Crystal; Symmetry; Functional; Atomic volume [Å^3/atom]
Gd2Pd5Pt; P4/mmm; r²SCAN; 17.4
PS3Zn; C2/m; r2SCAN+D4; 19.9
Cl3CrTl; I4/mcm; r2SCAN+U; 24.9
NaAg2CuF6; P21; r²SCAN; 13.0
Co2MgNb; Fm-3m; r²SCAN; 13.9
FeMnO5Sr2; P4/mmm; r²SCAN; 12.6
CaCs2F6V; Fm-3m; r²SCAN; 16.9
Cl2InTl; Fm-3m; r2SCAN+rVV10; 27.1